Calculated properties

Compound  Case  Theory  Remark  Lower estimate of log10 of the relative uptake rate, Cu(111) vs. ZrO2, at T = 150 °C  Lower estimate of log10 of the relative uptake rate, Cu(111) vs. ZrO2, at T = 250 °C  Lower estimate of log10 of the relative uptake rate, Cu(111) vs. ZrO2, at T = 350 °C  Upper limit of the common logarithm of the uptake rate on Cu(111) divided by that on ZrO2, 150 °C  Upper limit of the common logarithm of the uptake rate on Cu(111) divided by that on ZrO2, 250 °C  Upper limit of the common logarithm of the uptake rate on Cu(111) divided by that on ZrO2, 350 °C
pristine Cu(111) against hydroxylated m-ZrO2(-111) carrying 4.5 μ-OH per nm²  initial uptake of HfCl4 after the inhibitor acetylacetone (enol) (100 Pa; a full layer wherever it stays), precursor pressure of 10 Pa  transition-state theory on optB88-vdW//r2SCAN+rVV10 (no better than guessing on published processes)  r2SCAN+rVV10 missed its lab check on sticking probabilities; first steps on ideal surfaces, not a film's selectivity; the limits are for a further step that takes 1 s or no time; this approach missed its lab check on selectivity; uptake on Cu(111) may be too high; uptake on ZrO2 is rough  0.4  -1.9  -3.5  8.5  7.7  7.1